DFT results

Within HSEsol, GaAl2Fe9 (#15) (remark: doubtful: the cells may be in different spin or electronic states, so their differences needn't come from the stated change) is found to have a DOS within ~0.4 eV of EF of 0.380 states/eV per atom, a near-EF spin polarization of -39.91 % and a largest atomic spin magnetic moment of 2.934 μ_B. Within r2SCAN, WV2Si6 (#21) is found to have a DOS within ~0.2 eV of EF of 0.421 states/eV per atom.